gaseous SiH2FI, name: fluoroiodosilane; ωB97M-V without VV10//ωB97X-D3(BJ) (remark: not checked against measurements); static isotropic electronic polarizability α_iso: 8.99 Å³
vacancy-compensated Zn-doped Pca2₁ ZrO2, Zn on 3.12% of cation sites and vacancies on 1.56% of O sites, no applied stress, Zr31ZnO63 quasirandom supercell (one configuration), homogeneous reversal via polar-spacer layer interchange; DFT (LDA) (remark: the same calculation in r2SCAN+rVV10 missed its lab check; real films switch at far lower fields); intrinsic coercive field from the maximum slope of the switching path, forward: 8.5 MV/cm; intrinsic Ec from the steepest slope of the path (backward): 7.0 MV/cm
reaction [Sr(H2O)9]²⁺ + SO4²⁻ ⇌ [Sr(SO4)(H2O)7] + 2 H2O in aqueous solution, ligand, in any protonation state: sulfate; LC-ωPBE-D3(BJ)/SMD//B3LYP-D4 with no outer waters (remark: the same calculation in ωB97M-V/SMD missed its lab check; the method's mean absolute error on like measurements is 8.8 log units); binding constant expressed as log10 K at 25 °C: 7.2
low-density non-crystalline InGaZnO4 (mass density 5.53 g/cm³), In atom (bonded to 6 O; to 5 O without the defect; 2.61 Å from the defect) at interstitial H (charge -1; as a hydroxyl; nearest metals Zn at 2.3 Å, In at 2.5 Å, In at 2.6 Å, In at 3.0 Å and Ga at 3.5 Å); LAK on r²SCAN geometries (remark: such values missed their lab check, which had only other elements; a learned potential made the glass; metals trap two of the electrons, and in HSE06 such forms are almost never as stable as charge +1; includes a lasting rearrangement of the glass); ¹¹⁵In quadrupolar coupling constant C_Q: 205 MHz
one Mo atom on a free-standing pristine PtS2 monolayer with the octahedral 1T structure, where the adatom comes to rest; r²SCAN+rVV10 (remark: this method missed its lab check); perpendicular distance from the mid-plane of the sheet: 2.52 Å
2H-aluminium nitride, carbon interstitial, charge +3, spin 1/2, about C3v symmetry, nucleus: Al with 4 N at 1.87 to 1.92 Å, 3.94 Å from the atom with the most spin, mean of 3 alike; DD-PBE0 on HSE06 geometries (remark: this charge is never the stable one; a lower, rearranged state exists); e²qQ/h of ²⁷Al: 4.01 MHz; Voronoi spin population of the atom: 0.002 electrons
pristine wurtzite ZnO(10-10), ligand transfer O* + SiF4 → O-SiF3* + F*, which hands F to a top Zn atom (originally bonded to 3 O), cell area 1.34 nm²; r²SCAN+rVV10 (remark: not checked against measurements); adsorption energy before reaction (negative if bound): -1.91 eV; product energy with respect to the separated reactants: -1.45 eV
amorphous SiO2 surface bearing 4.1 OH groups per nm², reaction O-H* + Mo(C6H6)2 → O-Mo(C6H6)(C6H6·H)* at a full inhibitor layer of (dimethylamino)trimethylsilane (bound by SiMe3(NMe2) + H* → SiC3H9* + C2H7N; 2.8 per nm²), less one molecule per cell,, supercell area of 1.45 nm²; r²SCAN+rVV10 (remark: not checked against measurements; a structure isn't fully relaxed; one patch of a glass that a learned potential made; the slab has a lower form); ETS relative to the separated reactants: 1.48 eV; transition-state destabilization by the inhibitor (positive if raised), inhibited minus uninhibited surface at their respective best sites: 1.47 eV; ΔE_rxn (separated reactants → adsorbed products): 0.01 eV
Ta segregated to the Σ3(110) twist grain boundary of bcc Mo, substitutional at the most compressed Mo site, one solute per 0.84 nm²; DFT (r2SCAN) (remark: this method missed its lab check); solute segregation energy, referenced to a substitutional site in bulk Mo (negative values favour segregation): 0.09 eV
an antiparallel bilayer of ZrSe2 sliding from AbC AcB to AbC BaC stacking, at -2% biaxial strain, sites lettered from the bottom, anions in capitals; rev-vdW-DF2 (remark: not checked against measurements; rough, as the gap is nearly or fully closed; sensitive to the choice of valence shells); interlayer adhesion energy: 19.97 meV/Å^2; E_barrier for interlayer sliding: 12.68 meV per unit cell; area-normalised energy barrier to interlayer sliding: 1.073 meV/Å^2; interlayer shear strength: 252 MPa
pristine iridium (111) substrate, B atom (bonded to 3 Cl, and to Ir of the surface) of intact adsorbed BCl3, adsorbed at an areal density of 0.98/nm²; r²SCAN+rVV10 (remark: at best metastable, as a reacted form is lower); minimum bond distance r_min(B–Cl): 1.78 Å; distance from B to its farthest bonded Cl neighbor: 1.97 Å; B(adsorbate)-Ir(surface) bond distance: 2.12 Å; height above the topmost non-hydrogen atom of the adsorbate-free surface: 2.1 Å
HF-assisted Si-O hydrolysis step in aqueous etching of SiO2 (modeled by the Si(OSiH3)F2-OSiH3 cluster), 3 added explicit waters, c(etchant) = 1 mol/L, along the associative path; ωB97M-V/SMD//B3LYP-D4 (remark: this method missed its lab check; in ωB97M-V/SMD it lies below a neighboring minimum, so is no barrier from that side); ΔG(TS3, H transfer) vs. separated reactants at 25 °C: 56.7 kJ/mol
wurtzite AlN doped with Hf (6.25% of cation sites), charge-compensated by cation vacancies (2.08% of cation sites), (0001) film, equibiaxial strain +1%, one SQS realization, cell contents Al44Hf3N48; DFT-PBEsol (remark: the same calculation in HSE06 missed its lab check); theoretical VBM–CBM gap (counting any defect levels): 2.50 eV
single Rh atom on freestanding 1H-phase MoSe2 monolayer with both Se atoms removed from each of two neighbouring columns, as-landed position, N_sheet = 77 with PBC; HSE06+rVV10 on r²SCAN+rVV10 geometries; highest occupied molecular orbital (HOMO) energy with respect to the vacuum on the atom's side of the sheet: -5.60 eV; lowest unoccupied eigenvalue aligned to the electrostatic vacuum potential on the atom's side: -4.74 eV
monoclinic ZrO2 in P21/c, Te on O's site, on the O site with 3 Zr neighbours at a mean 2.09 Å, net spin 0 μB at charge +2 and 1 μB at charge +1, in a metastable form at charge +1; hybrid DFT (HSE06) (remark: it has rearranged away from the named sites; one charge is never the lowest (negative U)); (+2/+1) level relative to the valence band maximum: 3.38 eV; (+2/+1) level's depth below the conduction band minimum: 1.91 eV
a-In2O3 with interstitial H, independent structural model 6 with 180 atoms; DD-PBE0 (remark: a learned potential made the glass; the activation energy is too high, to judge by measurements); long-range migration barrier from the lowest-energy site, charge state +1: 1.42 eV
amorphous 4:2:3 indium-gallium-zinc oxide, Zn atom (bonded to 5 O; 3.89 Å from the defect) at an O vacancy holding two H (charge 0; as two H on metals; the missing O was bonded to 3 In; nearest metals In at 2.0 Å, In at 2.2 Å, In at 2.3 Å, Ga at 3.0 Å and Zn at 3.1 Å); DFT (r2SCAN) (remark: such values missed their lab check; a learned potential made the glass); C_Q(⁶⁷Zn): -14.3 MHz; η (EFG): 0.16
CHCHCHC adsorbate on the Al/Ir-terminated IrAl(110) facet; optB88-vdW//rev-vdW-DF2 (remark: the same calculation in rev-vdW-DF2 missed its lab check); ΔE_form (ref. CH4(g) and H2(g)): 4.86 eV
YNi2B2 in C2/c, no. 15, r2SCAN-relaxed structure, b < c < a; PBEsol + Boltzmann transport with a constant mean free path (remark: the same calculation in r2SCAN missed its lab check; so anisotropic that a polycrystal's value can lie far from the mean); apparent carrier concentration from the magnitude of the mean Hall coefficient at 295 K: 12.4 ×10²² cm⁻³; Hall mobility μH at 295 K per nanometer of mean free path: 0.323 cm²/Vs
zinc blende GaN doped with 50% Gd on the cation sites, zero external stress, random alloy modelled by one Ga24Gd24N48 SQS; DFT-PBEsol (remark: not checked against measurements); unit-cell parameter a: 4.888 Å
polar orthorhombic (Pca21) HfO2 with La on 6.25% of the cation sites, Si on 3.12% of the cation sites and compensating vacancies on 1.56% of the O sites, stress-free, one quasi-random Hf29La2SiO63 cell, single domain, axis 1 the long one and 3 along the polarization as counted from fluorite; hybrid DFT (HSE06) (remark: not checked against measurements; a more distorted form of the stress-free polar phase is lower); d33 piezoelectric coefficient: -1.5 pm/V; d31 piezoelectric coefficient: -4.7 pm/V; d32 piezoelectric coefficient: -1.2 pm/V; d15 piezoelectric coefficient: -3.0 pm/V; d24 piezoelectric coefficient: 7.4 pm/V; clamped-film piezoelectric coefficient d33,f along c: -3.20 pm/V
a-Si3N4 surface bearing 4.3 NH2 groups and 4.3 NH groups per nm², reaction N-H* + Ru(tmm)(CO)3 → N-Ru(CO)3(tmm·H)* (Ru(tmm)(CO)3 = tricarbonyl(trimethylenemethane)ruthenium) at a full inhibitor layer of butylamine (bound by BuNH2 → C4H11N*; 1.7 per nm²), less one molecule per cell,, A = 1.16 nm², P = 10 Pa; transition-state theory on r²SCAN+rVV10 (remark: not checked against measurements; a lower path may exist; from a constrained structure, not a true saddle; its edge-sharing tetrahedra may be unusually reactive; one patch of a glass that a learned potential made; the slab has a lower form; the true top may be higher; with estimated vibrations); log10 of the forward prefactor in s⁻¹ at 250 °C, with the adsorbed state as the initial state: 13.2; log10 k_fwd (k_fwd in s⁻¹, adsorbed reactant) at 250 °C: 4.1
the reaction Ni(iPr-amd)2(g) + 2 SiH2I2(g) → NiSi2(s) + 2 CH3CH(CH3)NCCH2(g) + 2 CH3CN(g) + C2H2(g) + 4 H2(g) + 4 HI(g), iPr-amd: N,N'-diisopropylacetamidinate; optB88-vdW//rev-vdW-DF2 (remark: this method missed its lab check, putting depositions too far uphill); E_elec(products) − E_elec(reactants): 10.13 eV; reaction free energy ΔG(T = 200 °C, pi = 1 bar for each gas): 1.64 eV; reaction free energy ΔG(T = 300 °C, pi = 1 bar for each gas): 0.18 eV; reaction free energy ΔG(T = 400 °C, pi = 1 bar for each gas): -1.29 eV
clean (110) surface of tungsten, reaction TaCl5 → TaCl5* (between the inhibitors) at a full inhibitor layer of (dimethylamino)trimethylsilane (bound by SiMe3(NMe2) → SiC5H14N* + ½ H2; 2.0 per nm²), A = 1.48 nm², P = 10 Pa; transition-state theory on r²SCAN+rVV10 (remark: not checked against measurements; from a constrained structure, not a true saddle; the inhibitors move aside, over an unknown barrier; the top may be a constrained point on the way into the layer; with estimated vibrations); log10 of the forward prefactor in s⁻¹ at 400 °C, with the adsorbed state as the initial state: 13.6; log10 k_fwd (k_fwd in s⁻¹, adsorbed reactant) at 400 °C: 10.7